Calculated properties

alpha-tungsten monoboride in I4$_{1}$/amd, (001) slab | r²SCAN | surface energy: 2.72 J m-2
Zr$_{4}$HgSr$_{23}$O$_{32}$ in Amm2, (011) slab | r²SCAN | surface energy: 0.63 J m-2
FeAu6HgBi4Sb12 in R-3, (02-21) surface | r²SCAN | surface energy: 0.49 J m-2
Nb$_{3}$K$_{2}$O$_{6}$ in P6$_{3}$/mcm, (0001) slab | r²SCAN | surface energy: 0.48 J m-2
Al$_{4}$CoSr in Cmcm, (130) slab, nonmagnetic calculation | r²SCAN (remark: perhaps lowered by a distortion) | surface energy: 1.00 J m-2
Na3La8CuNb4O24 in P-1, (111) surface | r²SCAN (remark: may be polar) | surface energy: 1.04 J m-2
fergusonite yttrium orthoniobate in C2/c, (010) slab | LDA | surface energy: 0.92 J m-2
GaCuLi$_{2}$Cs$_{2}$S$_{4}$ in Ibam, (123) slab | r²SCAN | surface energy: 0.34 J m-2
Al$_{5}$LiSb$_{4}$Te$_{2}$ in C2, (111) slab | r2SCAN+rVV10 (remark: may be polar) | surface energy: 0.65 J m-2
CeHf3O8 in P1, (11-1) surface | r²SCAN (remark: may be polar) | surface energy: 1.27 J m-2
body-centered cubic elemental barium, (211) slab | r²SCAN | surface energy: 0.39 J m-2
Pd$_{3}$Cs in R$\bar{3}$, (0001) slab | r²SCAN | surface energy: 0.23 J m-2
GeSb (germanium antimonide) in R$\bar{3}$m, (0001) slab | r²SCAN | surface energy: 0.20 J m-2
TaUC$_{2}$ in Pnma, (012) slab | r²SCAN | surface energy: 2.57 J m-2
Be$_{2}$V$_{3}$Si in Cmcm, (011) slab | r²SCAN | surface energy: 3.08 J m-2
Ti$_{3}$K$_{2}$Sb$_{2}$Te$_{2}$ in P$\bar{3}$m1, (0001) slab | r2SCAN+rVV10 | surface energy: 0.27 J m-2
WTaSi$_{4}$ in P4/mmm, (001) slab | r²SCAN | surface energy: 2.44 J m-2
Zr2PbN2(0 0 1) in No. 129 | r²SCAN | surface energy: 0.29 J m-2
AlCaLiN$_{2}$ in P2$_{1}$/c, (102) slab | r²SCAN | surface energy: 1.06 J m-2
BeGeO3 in R-3c, (11-26) surface | r²SCAN | surface energy: 1.02 J m-2
ScHgO$_{2}$ in P2/m, (010) slab | r²SCAN | surface energy: 0.72 J m-2
K3Sr2Ca2Bi3F20 in Amm2, (001) surface | r²SCAN | surface energy: 0.31 J m-2
Ag$_{2}$Cu$_{4}$Nb$_{3}$ in I4/mmm, (001) slab | r²SCAN | surface energy: 1.10 J m-2
Hf$_{7}$N in P6$_{3}$/mmc, (10$\bar{1}$0) slab | GGA-PBEsol | surface energy: 2.03 J m-2
CdCu$_{2}$Ge$_{5}$S$_{12}$ in I$\bar{4}$, (100) slab | r²SCAN | surface energy: 0.72 J m-2
NaSrAs in P-62m, (20-21) surface | r²SCAN | surface energy: 0.71 J m-2
Al$_{4}$CoFe$_{3}$ in P4/mmm, (103) slab | r²SCAN | surface energy: 2.24 J m-2
BiSr$_{2}$Li$_{3}$ in R$\bar{3}$m, (10$\bar{1}$1) slab | r2SCAN+rVV10 | surface energy: 0.57 J m-2
SnHoGe in Cmcm, (041) slab | r²SCAN | surface energy: 0.82 J m-2
LiVSiO4 in Pnma, (121) surface | r²SCAN | surface energy: 1.21 J m-2
Cu$_{4}$NiSr$_{3}$Ba$_{2}$ in Cmcm, (021) slab | r²SCAN | surface energy: 0.43 J m-2
AuPt$_{4}$IrNi$_{26}$Ge$_{30}$BAs in Pm, (001) slab, nonmagnetic calculation | r²SCAN | surface energy: 1.34 J m-2